First-principles data

FeNi2Pt2 (P4/m)
functional: r²SCAN
shear modulus of elasticity: 85 GPa
E: 226 GPa

Bi2Sn3Se3 (Pm-3m)
functional: r²SCAN+rVV10
shear modulus of elasticity: 25 GPa
E: 65 GPa